With ωB97X-D3(BJ), we obtain for gaseous B(CH2SiMe3)Cl2 (name: dichloro(trimethylsilylmethyl)borane) a B-C distance (center to ligand) of 1.534 Å, a B-Cl distance (center to ligand) of 1.760 Å, a C-B-Cl angle of 122 degrees and a Cl-B-Cl angle of 117 degrees. Calculations on the first-order saddle point along the gas-phase silylation pathway from B(CH<sub>3</sub>)<sub>3</sub> + Si<sub>2</sub>H<sub>6</sub> to CH<sub>3</sub>B(CH<sub>3</sub>)SiH<sub>3</sub> + SiH<sub>3</sub>CH<sub>3</sub> (on the singlet potential energy surface) with ωB97X-D3(BJ) yield a B-C distance (breaking bond) of 1.96 Å, a B-C Mayer bond order (breaking bond) of 0.48, a Si-Si distance (breaking bond) of 2.85 Å, a Si-Si Mayer bond order (breaking bond) of 0.20, a B-Si distance (forming bond) of 2.07 Å and a B-Si Mayer bond order (forming bond) of 0.82. With ωB97X-D3(BJ), we obtain for an intermediate of the gas-phase ligand exchange In(CH3)3 + BH3 → InH(CH3)2 + BH2CH3 (singlet, with both the old and the new bonds) a B-C distance (bond that the reaction forms) of 1.67 Å and a B-C Mayer bond order (bond that the reaction forms) of 0.95. Calculations on gaseous BMe2(OH2) (name: aquadimethylboron) with ωB97X-D3(BJ) yield a B-C distance (center to ligand) of 1.583 Å, a B-O distance of 1.770 Å, a C-B-C angle of 123 degrees and a C-B-O angle of 104 degrees. Calculations on gaseous BMeBr2 (name: dibromo(methyl)borane) with ωB97X-D3(BJ) yield a B-C distance of 1.555 Å, a B-Br distance (center to ligand) of 1.908 Å, a Br-B-Br angle of 118 degrees and a Br-B-C angle of 121 degrees. Calculations on gaseous BEt2 (name: diethylboron) with ωB97X-D3(BJ) yield a B-C distance (center to ligand) of 1.557 Å and a C-B-C angle of 128 degrees. Calculations on an intermediate formed when Ga(C<sub>2</sub>H<sub>5</sub>)<sub>3</sub> undergoes gas-phase ligand exchange with BH<sub>3</sub> to yield GaH(C<sub>2</sub>H<sub>5</sub>)<sub>2</sub> and BH<sub>2</sub>CH<sub>2</sub>CH<sub>3</sub> (total spin 0, having both the existing and the new bonds) with ωB97X-D3(BJ) yield a B-C distance (bond that the reaction forms) of 1.68 Å and a B-C Mayer bond order (bond that the reaction forms) of 0.84. Calculations on gaseous BMe(NH2)⁺ (singlet, cation of: amido(methyl)boron) with ωB97X-D3(BJ) yield a B-C distance of 1.493 Å, a B-N distance of 1.327 Å and a C-B-N angle of 179 degrees. With ωB97X-D3(BJ), we obtain for gaseous BMe2(NHtBu)⁺ (doublet, cation of: (tert-butylamino)dimethylborane) a B-C distance (center to ligand) of 1.560 Å, a B-N distance of 1.497 Å, a C-B-C angle of 126 degrees, a smallest C-B-N angle of 117 degrees and a largest C-B-N angle of 118 degrees. With PBE0-D3(BJ), we obtain for gaseous BMe2(hmds) (hmds: bis(trimethylsilyl)amido) a B-C distance (centre to ligand) of 1.584 Å, a B-N distance (centre to ligand) of 1.433 Å, an intrinsic atomic orbital charge on the central B of 0.37 e and a Bader charge on the central B of 2.08 e. With ωB97X-D3(BJ), we obtain for the reactant complex of the gas-phase ligand exchange SiCl(CH3)3 + BH3 → SiHCl(CH3)2 + BH2CH3 (singlet) a B-C distance (bond that the reaction forms) of 3.54 Å and a B-C Mayer bond order (bond that the reaction forms) of 0.00. Calculations on gaseous [BMe2Br]2 with PBE0-D3(BJ) yield a B-C distance (centre to ligand) of 1.554 Å, a B-Br distance (centre to ligand) of 1.950 Å, an intrinsic atomic orbital charge on the central B of 0.30 e, a Bader charge on the central B of 1.93 e and a distance between the two central atoms of 3.699 Å.